We ran r2SCAN on InGaZnO4 in the R3m structure with 25% Ta occupancy of the Ga positions (dopant density 3.1×10²¹ cm⁻³) (periodically doped crystal, Ga and Zn segregated by layer, neutral dopants, cell held at the pristine r2SCAN size and shape, no spin-orbit interaction) (remark: the same calculation in HSE06 missed its lab check; dopant states pin the Fermi level, so the carrier count is an estimate) and found that its rise of the absorption edge (undoped host with as many electrons in rigid bands) is 2.207 eV, its optical effective mass (undoped host with as many electrons in rigid bands) is 0.685 m_e and its unscreened plasma energy (undoped host with as many electrons in rigid bands) is 2.80 eV.

When InGaZnO4 (R3m) with Si on 11.1% of the Ga sites (1.4×10²¹ cm⁻³) (crystal with Ga and Zn in separate layers, periodic array of neutral dopants, at the undoped r2SCAN lattice, no spin-orbit coupling) is calculated with r2SCAN (remark: the same calculation in HSE06 missed its lab check), the rise of the absorption edge (undoped host with as many electrons in rigid bands) is 1.350 eV, the optical effective mass (undoped host with as many electrons in rigid bands) is 0.467 m_e and the unscreened plasma energy (undoped host with as many electrons in rigid bands) is 2.01 eV.

We ran r2SCAN on GaAs (F-43m) at a substitutional C doping level of 3.4×10²⁰ cm⁻³ (As-site dopant fraction x = 1.56%) (neutral dopants arranged periodically, fixed undoped r2SCAN cell, without spin-orbit interaction) (remark: the same calculation in HSE06 missed its lab check) and found that its rise of the absorption edge (undoped host with as many holes in rigid bands) is 0.284 eV, its optical effective mass (undoped host with as many holes in rigid bands) is 0.396 m_e and its unscreened plasma energy (undoped host with as many holes in rigid bands) is 1.09 eV.

We ran LAK on r2SCAN geometries on GaAs (F-43m) with C on 3.7% of the As sites (8.1×10²⁰ cm⁻³) (periodic array of neutral dopants, at the undoped r2SCAN lattice, no spin-orbit coupling) (remark: the same calculation in HSE06 missed its lab check) and found that its rise of the absorption edge (undoped host with as many holes in rigid bands) is 0.454 eV, its optical effective mass (undoped host with as many holes in rigid bands) is 0.431 m_e and its unscreened plasma energy (undoped host with as many holes in rigid bands) is 1.61 eV.

When GaAs (F-43m) with a substitutional tin concentration of 1.4×10²¹ cm⁻³ (6.25% of the gallium sublattice) (neutral dopants arranged periodically, fixed undoped r2SCAN cell, without spin-orbit interaction) is calculated with LAK on r2SCAN geometries (remark: the same calculation in HSE06 missed its lab check; the sampled k-points may miss some valleys), the rise of the absorption edge (undoped host with as many electrons in jellium) is 0.743 eV, the optical effective mass (undoped host with as many electrons in jellium) is 0.248 m_e and the unscreened plasma energy (undoped host with as many electrons in jellium) is 2.76 eV.

When InP (F-43m) at a substitutional C doping level of 7.3×10²⁰ cm⁻³ (P-site dopant fraction x = 3.7%) (periodically repeated neutral impurity, at the pure host's r2SCAN+rVV10 lattice constants, SOC not included) is calculated with r2SCAN (remark: the same calculation in HSE06 missed its lab check), the rise of the absorption edge (undoped host with as many holes in rigid bands) is 0.359 eV, the optical effective mass (undoped host with as many holes in rigid bands) is 0.517 m_e and the unscreened plasma energy (undoped host with as many holes in rigid bands) is 1.39 eV.

When the R3m phase of InGaZnO4 with tin impurities occupying 4% of the indium lattice sites (4.9×10²⁰ per cm³) (periodically doped crystal, Ga and Zn segregated by layer, neutral dopants, cell held at the pristine r2SCAN size and shape, no spin-orbit interaction) is calculated with r2SCAN (remark: the same calculation in HSE06 missed its lab check), the rise of the absorption edge (undoped host with as many electrons in rigid bands) is 0.794 eV, the optical effective mass (undoped host with as many electrons in rigid bands) is 0.354 m_e and the unscreened plasma energy (undoped host with as many electrons in rigid bands) is 1.38 eV.

When ZnO (P63mc) with F on 1.39% of the O sites (5.9×10²⁰ cm⁻³) (periodic array of neutral dopants, at the undoped r2SCAN lattice, no spin-orbit coupling) is calculated with LAK on r2SCAN geometries (remark: the same calculation in HSE06 missed its lab check), the rise of the absorption edge (undoped host with as many electrons in rigid bands) is 0.923 eV, the optical effective mass (undoped host with as many electrons in rigid bands) is 0.398 m_e and the unscreened plasma energy (undoped host with as many electrons in rigid bands) is 1.43 eV.

We ran HSE06 on r2SCAN geometries on GaAs (F-43m) at a substitutional Te doping level of 8.1×10²⁰ cm⁻³ (As-site dopant fraction x = 3.7%) (neutral dopants arranged periodically, fixed undoped r2SCAN cell, without spin-orbit interaction) (remark: this method missed its lab check) and found that its rise of the absorption edge (undoped host with as many electrons in rigid bands) is 0.811 eV, its optical effective mass (undoped host with as many electrons in rigid bands) is 0.204 m_e and its unscreened plasma energy (undoped host with as many electrons in rigid bands) is 2.34 eV.

When β-Ga2O3 (space group C2/m) doped with 1.6×10²¹ cm⁻³ Nb (4.17% substitution on the Ga sublattice) (uncharged dopants in a regular array, each next to 6 oxygen atoms, r2SCAN lattice as before doping, mirror-only site symmetry, SOC ignored) is calculated with HSE06 on r2SCAN geometries (remark: this method missed its lab check; dopant states pin the Fermi level, so the carrier count is an estimate), the rise of the absorption edge (undoped host with as many electrons in rigid bands) is 0.217 eV, the optical effective mass (undoped host with as many electrons in rigid bands) is 0.292 m_e and the unscreened plasma energy (undoped host with as many electrons in rigid bands) is 0.547 eV.

When GaAs (F-43m) with Te on 3.12% of the As sites (6.9×10²⁰ cm⁻³) (periodic array of neutral dopants, at the undoped r2SCAN lattice, no spin-orbit coupling) is calculated with TASK on r2SCAN geometries (remark: the same calculation in HSE06 missed its lab check), the rise of the absorption edge (undoped host with as many electrons in rigid bands) is 0.728 eV, the optical effective mass (undoped host with as many electrons in rigid bands) is 0.209 m_e and the unscreened plasma energy (undoped host with as many electrons in rigid bands) is 2.13 eV.

We ran TASK on r2SCAN geometries on c-Ge (Fd-3m) at a substitutional In doping level of 6.8×10²⁰ cm⁻³ (atomic fraction 1.56%) (neutral dopants on a regular lattice, r2SCAN cell of the dopant-free crystal, SOC off, L valley used for the CBM) (remark: the same calculation in HSE06 missed its lab check) and found that its rise of the absorption edge (undoped host with as many holes in rigid bands) is 0.671 eV, its optical effective mass (undoped host with as many holes in rigid bands) is 0.267 m_e and its unscreened plasma energy (undoped host with as many holes in rigid bands) is 1.88 eV.